First-principles data

- gas-phase dissociation ZrCl2(OtBu) → ZrCl(OtBu) + Cl: B2GP-PLYP-D3(BJ)//ωB97X-D3(BJ) (remark: not checked against measurements; a ground state's spin is unsure) D_0 5.43 eV
- gas-phase dissociation NiCp(allyl) → NiCp + allyl: r2SCAN-D4//ωB97X-D3(BJ) (remark: not checked against measurements) D_0 3.50 eV